| Crystal | Symmetry | System | Method | Remark | Result |
|---|---|---|---|---|---|
| amorphous form of In2O3 | - | O atom (bonded to 4 In; 3.26 Å from the defect) at interstitial H (charge -1; as a hydroxyl; nearest metals In at 2.7 Å, In at 2.8 Å, In at 2.9 Å, In at 3.2 Å and In at 3.7 Å) | r2SCAN meta-GGA | such values missed their lab check; a learned potential made the glass; metals trap two of the electrons, and in HSE06 such forms are almost never as stable as charge +1 | quadrupole coupling C_Q of ¹⁷O -3.89 MHz; field-gradient asymmetry η 0.23 |
| GaN | - | Li_Ga-Fe_Ga, charge 0, spin 5/2, about C1 symmetry, nucleus: Fe with 4 N at 1.85 to 1.95 Å, part of the defect and with the most spin | PBEsol on HSE06 geometries | transition-metal guests' couplings missed their lab check; the ground state is unsure; may be spin-contaminated; not a gapped ground state in this method; the orbital term is left out, and may be large | isotropic ⁵⁷Fe hyperfine coupling a -9.14 MHz; axial ⁵⁷Fe hyperfine coupling b (A∥ = a + 2b) -1.73 MHz |
| a-InZnO (In:Zn = 1:1) | - | O atom (bonded to 2 In and 2 Zn at 1.92 to 2.24 Å), sample 5, generated by quenching, no defect introduced | r2SCAN with semicore states | such values missed their lab check; a learned potential made the glass | quadrupole coupling C_Q of ¹⁷O -1.17 MHz |
| In–As oxidation by H2O2(aq) in InAs modeled as the In(OH)2(H2O)-AsH2 cluster | - | 2 additional explicit water molecules, 1 M etchant, stepwise oxidation | r2SCAN-D4/SMD//B3LYP-D4 | this method missed its lab check; the metal has fewer neighbors than in many solids, so may react far more easily than its film; the metal may hold too few waters; ωB97M-V's barriers on metals are below measured ones | Gibbs energy barrier at 25 °C (largest rise from the reactants or any minimum reached first) 73.4 kJ/mol; log10 of the Eyring rate per bond in s⁻¹ (25 °C, 1 mol/L of etchant) -0.1 |
| a-GaZnO (Ga:Zn = 1:1) | - | O atom (bonded to 1 Ga and 2 Zn; 2.65 Å from the defect) at interstitial H (charge +1; as a hydroxyl; nearest metals Ga at 2.4 Å, Ga at 2.4 Å, Zn at 2.5 Å, Zn at 2.6 Å and Zn at 2.9 Å) | r2SCAN meta-GGA | not checked against measurements; a learned potential made the glass; without the cell's charged background, about 0.2 eV higher per unit of positive charge; with the core hole its sign may differ | initial-state O 1s binding-energy shift (relative to its element's mean in the defect-free film) -0.01 eV; initial-state O 1s binding-energy shift (relative to the same atom without the defect) 0.07 eV |
| a-In–Ga–Zn–O with cation ratio In:Ga:Zn = 2:1:3 | - | Zn atom (neighbours O at 1.98, 1.99 and 2.00 Å; H at 1.61 Å; nearest metal Zn at 2.71 Å; 1.61 Å from the defect) at interstitial H (charge -1; as H on metal; nearest metals Zn at 1.6 Å, In at 1.9 Å, In at 3.1 Å, In at 3.3 Å and Zn at 3.5 Å) | HSE06 ΔSCF on r2SCAN geometries | not checked against measurements; a learned potential made the glass; usually not the lowest form at this charge; without the cell's charged background, about 0.2 eV higher per unit of positive charge | core-level Zn 2p binding-energy shift (relative to its element's mean in the defect-free film) 0.15 eV |
| RhSi | Pnma | Ni_i center | r2SCAN meta-GGA | not checked against measurements | solution energy (against bulk Ni) 1.30 eV |
| surface reaction CH3OH_ads → CH2OH_ads + H_ads on Ru(10-15) with 8.9 × 10¹⁴ cm⁻² of preadsorbed O | - | 1.35 nm² of surface per periodic cell | optB88-vdW//rev-vdW-DF2 | the same calculation in rev-vdW-DF2 missed its lab check on clean surfaces' barriers; the layer rearranges into a higher form than its reference, and a lower one may exist; the search may have missed a lower arrangement of the layer | activation barrier from the adsorbed reactant 1.00 eV; reverse activation barrier from the separately adsorbed products 0.37 eV; energy of the transition state less that on the clean surface, both relative to the gas 0.34 eV |
| cleavage of oxygen from surface-bound MoOI4, with MoI4 and O both staying adsorbed, on Mo5Si3(110) terminated by silicon | - | - | optB88-vdW//rev-vdW-DF2 | this method puts whole depositions too far uphill | reaction energy (each species adsorbed separately) -0.40 eV |
| α-cristobalite SiO2(101) with 4.9 single silanols per nm² | - | band of the antisymmetric N-C stretch of CH3 bonded to N (3 modes per cell) at the reacting site after the step B-O-H* + Hf(NMe2)4 → B-O-Hf(NMe2)3* + HNMe2 (earlier: BCl3 binds at O-H and loses Cl as HCl, then H2O replaces the grafted group's Cl with OH, releasing HCl (twice)), 1.6 nm² cell | r2SCAN+rVV10 | not checked against measurements; the product may have lower forms | infrared intensity (per cell, field normal to the surface) 23 km/mol |
| W | Im-3m | ordered alloy with Zn on 1 of 16 W sites, neutral W15Zn cell of symmetry Pm-3m, in tension along [100], other stresses relaxed | r2SCAN meta-GGA | - | transverse strain (along [010], at 1% tensile strain) -0.3 %; transverse strain (along [010], at 2.5% tensile strain) -0.7 %; transverse strain (along [010], at 5% tensile strain) -1.4 %; transverse strain (along [010], at 7.5% tensile strain) -2.2 %; transverse strain (along [010], at 10% tensile strain) -3.0 %; transverse strain (along [010], at 12.5% tensile strain) -3.9 % |
| ZnTe | - | F_i center, in the lowest-energy configuration along its migration path | HSE06 hybrid DFT | not checked against measurements | relaxation volume (charge -1, Fermi level at the valence band top) 3.5 Å³; relaxation volume (charge -1, Fermi level at the conduction band bottom) -14.0 Å³ |